Simulation summary

a-InGaZnO₄ (cooling rate 3 K/ps), In atom (with a share of the trapped electrons; neighbours O at 2.15, 2.17, 2.17, 2.21 and 2.38 Å; nearest metal Ga at 2.53 Å; 4.04 Å from the defect) at interstitial H (charge -1; as a hydroxyl; nearest metals Ga at 2.4 Å, Ga at 2.4 Å, Zn at 2.5 Å, In at 3.1 Å and In at 3.2 Å) by LAK ΔSCF on r2SCAN geometries (remark: not checked against measurements; a learned potential made the glass; metals trap two of the electrons, and in HSE06 such forms are almost never as stable as charge +1; includes a lasting rearrangement of the glass; without the cell's charged background, about 0.2 eV higher per unit of positive charge) -> In 3d core-level binding energy shift relative to the In average in the defect-free film -0.61 eV